Li2GeS3 in Imm2 / DFT (PBEsol) / directional harmonic mean hole mass ⟨1/mh*⟩⁻¹ 1.038 m₀
orthorhombic Mg₄SeTe₃ in Amm2, no. 38 / hybrid DFT (HSE06) / directional harmonic mean hole mass ⟨1/mh*⟩⁻¹ 0.477 m₀
rhombohedral RbYTl₂I₆ in R3, no. 146 / DFT (r2SCAN) / directional harmonic mean hole mass ⟨1/mh*⟩⁻¹ 1.090 m₀ / VRH shear modulus G 2.71 GPa / modulus of elasticity (Hill average) 7.55 GPa / stiffness matrix element C11 16.91 GPa / stiffness matrix element C12 13.09 GPa / stiffness matrix element C13 9.80 GPa
hexagonal CaAlAsO in P6₃mc, no. 186 / HLE16 / directional harmonic mean hole mass ⟨1/mh*⟩⁻¹ 0.383 m₀
orthorhombic PbN₃Br in Pnma, no. 62 / WC / directional harmonic mean hole mass ⟨1/mh*⟩⁻¹ 0.783 m₀
Lu3TeSe2H3 in R32 / DFT (PBEsol) / directional harmonic mean hole mass ⟨1/mh*⟩⁻¹ 0.151 m₀ / VRH shear modulus G 68.61 GPa / modulus of elasticity (Hill average) 163.6 GPa / maximum zone-centre vibrational frequency of the computational cell 1126 cm⁻¹ / mixing enthalpy with respect to P-6m2 LuTeH and P-6m2 LuSeH 25.43 meV/atom / Hill-averaged Poisson ratio 0.192
tetragonal H₄NI in P4/nmm, no. 129, isolated sheet, 1 layer / rVV10 / directional harmonic mean hole mass ⟨1/mh*⟩⁻¹ 5.522 m₀
rhombohedral RbNa₂Au₃BiSb in R3m, no. 160 / SOGGA11 (remark: doubtful: the gap is so narrow that the bands may be inverted) / directional harmonic mean hole mass ⟨1/mh*⟩⁻¹ 0.131 m₀
rhombohedral RbNbO₃ (rubidium niobate) in R3m, no. 160 / hybrid DFT (HSE06) (remark: doubtful) / directional harmonic mean hole mass ⟨1/mh*⟩⁻¹ 1.792 m₀
Sc2O2ClBr in Pmm2, sheet, 2 layers / r2SCAN+D3(BJ)-ATM / directional harmonic mean hole mass ⟨1/mh*⟩⁻¹ 1.141 m₀
tetragonal Fr₂NbSeBr₅ in I4mm, no. 107 / DFT (PBEsol) (remark: doubtful) / directional harmonic mean hole mass ⟨1/mh*⟩⁻¹ 1.977 m₀
Ga2Al3As4Sb in Imm2 / DFT (PBEsol) / directional harmonic mean hole mass ⟨1/mh*⟩⁻¹ 0.161 m₀ / VRH shear modulus G 37.89 GPa / modulus of elasticity (Hill average) 95.57 GPa / Hill-averaged Poisson ratio 0.261 / calculated Vickers hardness (empirical relation) 5.721 GPa
monoclinic Hf₂SSe₃ in P2/m, no. 10 / rVV10 / directional harmonic mean hole mass ⟨1/mh*⟩⁻¹ 0.357 m₀ / VRH shear modulus G 23.35 GPa / modulus of elasticity (Hill average) 57.60 GPa / Hill-averaged Poisson ratio 0.233
monoclinic Ba₂As₃P₃ in Cm, no. 8 / mBEEF / directional harmonic mean hole mass ⟨1/mh*⟩⁻¹ 0.970 m₀ / mixing enthalpy with respect to C2/m BaP₃ and C2/m BaAs₃ 36.38 meV/atom
monoclinic Sn₂GeCl₈ in P2₁/c, no. 14 / DFT (r2SCAN) / directional harmonic mean hole mass ⟨1/mh*⟩⁻¹ 1.096 m₀
CsSrSb in P4/nmm / DFT (PBEsol) (remark: doubtful) / directional harmonic mean hole mass ⟨1/mh*⟩⁻¹ 0.951 m₀
tetragonal Mg₂AgGaSe₄ in I-42m, no. 121 / MS2 (remark: doubtful) / directional harmonic mean hole mass ⟨1/mh*⟩⁻¹ 1.919 m₀
monoclinic K₂Li₂HfSe₄ in C2/m, no. 12 / N12-SX (remark: doubtful) / directional harmonic mean hole mass ⟨1/mh*⟩⁻¹ 0.591 m₀
trigonal CaMg₂S₃ in P-3m1, no. 164 / revTPSS / directional harmonic mean hole mass ⟨1/mh*⟩⁻¹ 0.531 m₀
trigonal GaTeSiAs in P3m1, no. 156 / r2SCAN+D3(BJ) / directional harmonic mean hole mass ⟨1/mh*⟩⁻¹ 0.215 m₀
monoclinic Al₂Ge₂O₇ in P2₁/c, no. 14 / DFT (r2SCAN) (remark: doubtful) / directional harmonic mean hole mass ⟨1/mh*⟩⁻¹ 1.799 m₀
Cs2NiCl5 in I4mm / r2SCAN+rVV10 / directional harmonic mean hole mass ⟨1/mh*⟩⁻¹ 1.663 m₀ / highest spin moment of any atom 0.851 μ_B
CsRbSr2Sb2 in P4mm / DFT (r2SCAN) / directional harmonic mean hole mass ⟨1/mh*⟩⁻¹ 0.858 m₀ / VRH shear modulus G 6.87 GPa / modulus of elasticity (Hill average) 18.07 GPa / mixing enthalpy with respect to P4/nmm RbSrSb and P4/nmm CsSrSb 2.406 meV/atom / Hill-averaged Poisson ratio 0.315 / vL (polycrystal) 2.612 km/s
monoclinic ScAg₃P₂O₈ in C2/m, no. 12 / DFT (r2SCAN) (remark: doubtful) / directional harmonic mean hole mass ⟨1/mh*⟩⁻¹ 4.002 m₀
orthorhombic CsAsS₃ in Immm, no. 71 / DFT (PBEsol) (remark: doubtful) / directional harmonic mean hole mass ⟨1/mh*⟩⁻¹ 1.020 m₀
Rb2PdBrCl2I in Amm2 / rVV10 (remark: doubtful) / directional harmonic mean hole mass ⟨1/mh*⟩⁻¹ 1.959 m₀
orthorhombic Se (selenium) in C222₁, no. 20 / rev-vdW-DF2 / directional harmonic mean hole mass ⟨1/mh*⟩⁻¹ 0.770 m₀ [measured: Se (trigonal, P3121): hole mass 1.4 m_e (density-of-states)]
triclinic CsRbLi₂SiO₄ in P-1, no. 2 / DFT (r2SCAN) (remark: doubtful: two programs disagree under PBEsol) / directional harmonic mean hole mass ⟨1/mh*⟩⁻¹ 3.973 m₀
monoclinic SrCaW₂O₈ in P2, no. 3 / DFT (r2SCAN) / directional harmonic mean hole mass ⟨1/mh*⟩⁻¹ 2.140 m₀ / VRH shear modulus G 37.86 GPa / modulus of elasticity (Hill average) 99.13 GPa / maximum zone-centre vibrational frequency of the computational cell 904.8 cm⁻¹ / mixing enthalpy with respect to P2/c SrWO₄ and P2/c CaWO₄ 8.728 meV/atom / Hill-averaged Poisson ratio 0.309
orthorhombic Sc₂SiGeO₇ in Imma, no. 74 / WC / directional harmonic mean hole mass ⟨1/mh*⟩⁻¹ 1.660 m₀
Cs2SnBr3ClI2 in Fmm2 / hybrid DFT (HSE06) (remark: doubtful) / directional harmonic mean hole mass ⟨1/mh*⟩⁻¹ 1.094 m₀
monoclinic KLaHfZrO₆ in Cm, no. 8 / DFT (PBEsol) / directional harmonic mean hole mass ⟨1/mh*⟩⁻¹ 2.067 m₀ / maximum zone-centre vibrational frequency of the computational cell 765.9 cm⁻¹